DFT results

rearranged clean β-Si₃N₄(0001) after replacing 2 N with 3 O at a density of 1.3 per nm², 1.50 nm² cell by rev-vdW-DF2//r2SCAN+rVV10 (remark: a rebuilt layer, which a real surface needn't reach) => change in vacuum level on surface modification, aligned to the potential in the slab interior 0.25 eV
HBr-covered GaN(101̄0) (1.0 HBr/nm², initially bare), 0.99 nm² cell by HSE06//r2SCAN+rVV10 => change in vacuum level on surface modification, aligned to the potential in the slab interior 0.49 eV
initially bare bixbyite Y2O3(111), after replacing 3.1 O per nm² by 2 Br each, 1.94 nm² cell by HSE06//r2SCAN+rVV10 (remark: a rebuilt layer, which a real surface needn't reach) => change in vacuum level on surface modification, aligned to the potential in the slab interior 1.63 eV
I-adsorbed Si(100) (θ = 8.5 I/nm², clean starting surface: p(2×2), buckled dimers), 1.18 nm² cell by HSE06//r2SCAN+rVV10 (remark: a rebuilt layer, which a real surface needn't reach; r2SCAN+rVV10 missed its lab check on level shifts) => change in vacuum level on surface modification, aligned to the potential in the slab interior 0.52 eV
initially bare tetragonal SrTiO3(001), SrO-ended, after adsorbing 14.9 HF per nm², 1.21 nm² cell by RPBE//r2SCAN+rVV10 (remark: a rebuilt layer, which a real surface needn't reach) => change in vacuum level on surface modification, aligned to the potential in the slab interior 3.00 eV
initially bare ZrO₂(1̄11) (monoclinic phase) + 1.5 HCl/nm² adsorbed, 1.33 nm² cell by r2SCAN+rVV10 => change in vacuum level on surface modification, aligned to the potential in the slab interior 0.17 eV
monolayer-H-terminated 4H-SiC(0001̄), one H per surface C atom, after adsorbing 3.1 HF per nm², 0.98 nm² cell by r2SCAN+rVV10 (remark: a rebuilt layer, which a real surface needn't reach; on the hexagonally stacked one of this polytype's two terraces; this method missed its lab check on level shifts) => change in vacuum level on surface modification, aligned to the potential in the slab interior 0.85 eV
HBr-covered GaAs(110) (4.4 HBr/nm², initially bare), 1.35 nm² cell by r2SCAN+rVV10 (remark: this method missed its lab check on level shifts) => change in vacuum level on surface modification, aligned to the potential in the slab interior 0.91 eV
initially bare α-quartz SiO2(0001), closed by siloxane bridges, after replacing 2.8 O per nm² by S, 1.44 nm² cell by r2SCAN+rVV10 => change in vacuum level on surface modification, aligned to the potential in the slab interior -0.10 eV
O/H-Ge(110) (one H atop every surface Ge, 1.5 O per nm²), 1.36 nm² cell by HSE06//r2SCAN+rVV10 (remark: r2SCAN+rVV10 missed its lab check on level shifts) => change in vacuum level on surface modification, aligned to the potential in the slab interior 0.29 eV
initially bare rutile SnO2(110), after replacing 1.6 O per nm² by 2 F each, 1.29 nm² cell by r2SCAN+rVV10 (remark: sensitive to the slab's thickness) => change in vacuum level on surface modification, aligned to the potential in the slab interior 0.58 eV
hydroxylated α-Al2O3(1-102), with 4.1 terminal OH and 4.1 bridging OH per nm², after replacing 5.8 OH per nm² by F, 1.22 nm² cell by HSE06//r2SCAN+rVV10 (remark: a rebuilt layer, which a real surface needn't reach; the starting surface has a lower form) => change in vacuum level on surface modification, aligned to the potential in the slab interior 1.05 eV